ScGaAl2N4 (P2/m)
functional: GGA-PBEsol
wavenumber of the lowest-lying optical phonon at the Brillouin zone centre (negative if imaginary): 152.9 cm-1
relative permittivity εr (electronic contribution, averaged over directions): 7.343
n_avg (long-wavelength limit, mean over directions): 2.710

SrPt4O8 (R-3m)
functional: HSE
ΔHf: -0.66 eV/atom

Hf₂S (P6₃/mmc, #194), +2.4% uniaxial strain along [11-20], other dimensions held
functional: SCAN
computed band gap: 0.00 eV

Zr2VC3 (Immm)
functional: DFT-LDA
N(E) within ~0.2 eV of EF: 0.387 states/eV per atom

Cu₂NiLa (R3m, #160)
functional: HSE12s
N(E) within ~0.2 eV of EF: 0.430 states/eV per atom
mean Fermi velocity ⟨vF⟩: 4.458 10⁵ m/s

ordered Mg₀.₅Hg₀.₅Te (I4̄2d, #122)
functional: r²SCAN
remark: without LO-TO splitting
maximum zone-center phonon frequency (no LO-TO splitting): 255 cm-1

SnAlAgS₄ (I4̄, #82)
functional: r²SCAN
CBM effective mass: 0.29 m₀

TiTaC₂ (Pmmn, #59)
functional: r²SCAN
bulk resistivity at room temperature: 15.9 μΩ cm

InScS₂ (P6₃/mmc, #194)
functional: PET-OMAD-S (machine-learned potential)
wavenumber of the lowest-lying optical phonon at the Brillouin zone centre (negative if imaginary): 39.35 cm-1

SnRuBa₂O₆ (P4/mmm, #123)
functional: DFT-LDA
remark: doubtful
maximum local spin moment: 0.000 Bohr magnetons

Ga₂Cu₂SeTe₃ (C2, #5)
functional: HSE
computed band gap: 1.30 eV

CoIrYO₆ (P312, #149)
functional: GGA-PBEsol
remark: not the ground state; without LO-TO splitting
maximum zone-center phonon frequency (no LO-TO splitting): 703 cm-1

LuIrSi3 (I4mm)
functional: PBEsol+U
V/N: 16.5 Å³/atom

In₂O₃ (C2/m, #12)
functional: r2SCANh
computed lowest direct bandgap: 2.429 eV
expt.: In2O3 (Ia-3): band gap 2.6 eV

Cd₃Mg₃S₅Se (P3m1, #156)
functional: HSE
computed lowest direct bandgap: 2.751 eV

PbCuSr₂Te₄ (P2/m, #10)
functional: PET-OMat-S (machine-learned potential)
wavenumber of the lowest-lying optical phonon at the Brillouin zone centre (negative if imaginary): 21.53 cm-1

VTi₃Si₂ (Cmmm, #65)
functional: r²SCAN
bulk resistivity at room temperature: 49.0 μΩ cm

ordered Ga₀.₂₅Al₀.₇₅As (P3m1, #156), on the lattice of InAl3As4
functional: PET-OMAD-S (machine-learned potential)
wavenumber of the lowest-lying optical phonon at the Brillouin zone centre (negative if imaginary): 52.22 cm-1

Zn₅S₂SeTe₂ (Cm, #8)
functional: SevenNet-0 (machine-learned potential)
ΔHf: -0.62 eV/atom

MgCaBaTe₃ (Cmcm, #63), -1.5% biaxial strain in the (100) plane
functional: GGA-PBEsol
wavenumber of the lowest-lying optical phonon at the Brillouin zone centre (negative if imaginary): 26.00 cm-1
relative permittivity εr (electronic contribution, averaged over directions): 7.055
n_avg (long-wavelength limit, mean over directions): 2.656

MoTa (Fd3̄m, #227)
functional: DFT-LDA
V/N: 15.9 Å³/atom

PbSnLi₂Br₆ (Pm, #6)
functional: HSE
computed band gap: 3.40 eV

GaPdZrLi (F4̄3m, #216)
functional: PET-OMAD-S (machine-learned potential)
remark: without LO-TO splitting
maximum zone-center phonon frequency (no LO-TO splitting): 391 cm-1

Cs₄H₄SeS₃ (Cm, #8)
functional: GGA-PBEsol
ΔHf: -0.79 eV/atom